AlHLiO5P (P-1), neutral Al vacancy (site 2 of 2), 36-atom supercell
functional: r²SCAN
mean outward shift of the defect site's first shell of neighbours: 0.112 Å
largest shift of a host atom: 1.124 Å

Y4ZnN3 (P63/mmc), neutral Zn vacancy, 48-atom cell
functional: r²SCAN
mean outward shift of the defect site's first shell of neighbours: -0.004 Å
largest shift of a host atom: 0.087 Å

Cu2GaNiSc4 (R-3m), neutral antisite Ni on the Ga sublattice, 32-atom supercell
functional: r²SCAN
mean outward shift of the defect site's first shell of neighbours: -0.031 Å
largest shift of a host atom: 0.089 Å

Mg4Au2Zn (R-3m), neutral Au vacancy, 28-atom cell
functional: r²SCAN
mean outward shift of the defect site's first shell of neighbours: 0.017 Å
largest shift of a host atom: 0.125 Å

La2Ni3P4 (P-4m2), neutral Ni vacancy (site 2 of 3), 36-atom supercell
functional: r²SCAN
mean outward shift of the defect site's first shell of neighbours: 0.016 Å
largest shift of a host atom: 0.062 Å

PtS3SeZr (P3m1), neutral antisite Zr on the Pt sublattice, 24-atom supercell
functional: HSE06+D3
mean outward shift of the defect site's first shell of neighbours: 0.176 Å
largest shift of a host atom: 0.208 Å

CdSn3Se4 (R-3m), neutral Se vacancy (next to 3 Cd and 3 Sn), 32-atom cell
functional: r²SCAN
mean outward shift of the defect site's first shell of neighbours: -0.079 Å
largest shift of a host atom: 0.421 Å

S6SeZn7 (Imm2), neutral antisite Se on the S sublattice (site 2 of 3), 28-atom supercell
functional: r²SCAN
mean outward shift of the defect site's first shell of neighbours: 0.084 Å
largest shift of a host atom: 0.095 Å

CuPtSn2Zn3 (P6_3/mmc), neutral Sn vacancy, 42-atom supercell
functional: r²SCAN
mean outward shift of the defect site's first shell of neighbours: -0.200 Å
largest shift of a host atom: 0.647 Å

As3Nb4P3Ta2 (Cm), neutral Ta vacancy (next to 2 As and 4 P), 36-atom supercell
functional: r²SCAN
mean outward shift of the defect site's first shell of neighbours: -0.006 Å
largest shift of a host atom: 0.095 Å

vacancy-ordered double perovskite K2TiCl6 (Fm-3m), neutral Cl vacancy, 36-atom cell
functional: r²SCAN
mean outward shift of the defect site's first shell of neighbours: 0.211 Å
largest shift of a host atom: 0.324 Å

Ga8P5Sb3 (R3), neutral Sb-on-Ga antisite (next to 4 P), 32-atom cell
functional: r²SCAN
mean outward shift of the defect site's first shell of neighbours: 0.151 Å
largest shift of a host atom: 0.256 Å

Cu3Ge4La2Pd (P-4m2), neutral Cu vacancy (5-fold site), 30-atom supercell
functional: r²SCAN
mean outward shift of the defect site's first shell of neighbours: -0.083 Å
largest shift of a host atom: 0.152 Å

AlCo2Ni (I-4m2), neutral Ni vacancy, 32-atom supercell
functional: GGA-PBEsol
mean outward shift of the defect site's first shell of neighbours: -0.032 Å
largest shift of a host atom: 0.079 Å

MoN6Nb2Zr3 (P-6m2), neutral antisite Mo on the Zr sublattice (site 2 of 2), 48-atom supercell
functional: r²SCAN
mean outward shift of the defect site's first shell of neighbours: -0.046 Å
largest shift of a host atom: 0.050 Å

AgLa4Mg3 (P4/mmm), neutral antisite La on the Mg sublattice (14-fold site), 32-atom supercell
functional: r²SCAN
mean outward shift of the defect site's first shell of neighbours: 0.068 Å
largest shift of a host atom: 0.164 Å

Al2GeO7Si (Cc), neutral antisite Ge on the Si sublattice, 44-atom supercell
functional: HSE
mean outward shift of the defect site's first shell of neighbours: 0.105 Å
largest shift of a host atom: 0.150 Å

AgAl5CoRu3 (Cm), neutral Al vacancy (next to 2 Ag, 4 Al, 1 Co and 3 Ru), 30-atom supercell
functional: r²SCAN
mean outward shift of the defect site's first shell of neighbours: -0.071 Å
largest shift of a host atom: 0.197 Å

AgNiO4Pt (Imma), neutral O vacancy (next to 1 Ag, 1 Ni and 2 Pt), 28-atom supercell
functional: r²SCAN
mean outward shift of the defect site's first shell of neighbours: -0.242 Å
largest shift of a host atom: 0.823 Å

Ti3VMn4 (P4/mmm), neutral Mn-on-V antisite, 32-atom cell
functional: r²SCAN
mean outward shift of the defect site's first shell of neighbours: -0.027 Å
largest shift of a host atom: 0.027 Å

Mo6NbW (P4/mmm), neutral W vacancy, 32-atom supercell
functional: r²SCAN
mean outward shift of the defect site's first shell of neighbours: -0.023 Å
largest shift of a host atom: 0.032 Å

Ge2Ni3Si2Zr (Pm), neutral antisite Ni on the Zr sublattice, 32-atom supercell
functional: GGA-PBEsol
mean outward shift of the defect site's first shell of neighbours: -0.102 Å
largest shift of a host atom: 0.921 Å

Al3P2Sb (Imm2), neutral antisite Sb on the P sublattice, 54-atom supercell
functional: r²SCAN
mean outward shift of the defect site's first shell of neighbours: 0.191 Å
largest shift of a host atom: 0.209 Å

Ca2AgGa6Sn (P-4m2), neutral Ca vacancy, 30-atom cell
functional: r²SCAN
mean outward shift of the defect site's first shell of neighbours: -0.020 Å
largest shift of a host atom: 0.076 Å

SnGe5Si8 (Cm), neutral Ge vacancy (next to 1 Ge, 1 Si and 2 Sn), 42-atom cell
functional: r²SCAN
mean outward shift of the defect site's first shell of neighbours: -0.286 Å
largest shift of a host atom: 0.477 Å

HfNbTa (P3m1), neutral antisite Nb on the Ta sublattice, 27-atom supercell
functional: r²SCAN
mean outward shift of the defect site's first shell of neighbours: 0.003 Å
largest shift of a host atom: 0.018 Å

double perovskite IrLa2NaO6, neutral O vacancy (site 3 of 3), 40-atom supercell
functional: r²SCAN
mean outward shift of the defect site's first shell of neighbours: 0.007 Å
largest shift of a host atom: 0.409 Å

Fe2NbO9Sr3 (P-3m1), neutral antisite Nb on the Sr sublattice (site 2 of 2), 45-atom supercell
functional: r²SCAN
mean outward shift of the defect site's first shell of neighbours: -0.144 Å
largest shift of a host atom: 0.927 Å

InGa4PSb4 (R3m), neutral In-on-Sb antisite (site 2 of 4), 30-atom cell
functional: r²SCAN
mean outward shift of the defect site's first shell of neighbours: -0.033 Å
largest shift of a host atom: 0.050 Å

Co6Ge4Ni (P3m1), neutral Co vacancy (site 1 of 6), 33-atom supercell
functional: GGA-PBEsol
mean outward shift of the defect site's first shell of neighbours: -0.028 Å
largest shift of a host atom: 0.130 Å

GaAlPSb (P2/m), neutral Ga-on-P antisite, 32-atom cell
functional: r²SCAN
mean outward shift of the defect site's first shell of neighbours: 0.047 Å
largest shift of a host atom: 0.134 Å

AlCu5Ti6 (P4mm), neutral antisite Al on the Ti sublattice (site 5 of 6), 48-atom supercell
functional: r²SCAN
remark: doubtful: the result may have an error that comes from the set-up or the analysis
mean outward shift of the defect site's first shell of neighbours: -0.018 Å